Calculated properties

* Na3La9Gd4Ru4I20 in P1: r²SCAN bulk modulus 16 GPa
* orthorhombic ScPdB in Cmmm, #65: r²SCAN net magnetic moment 0.00 μB per atom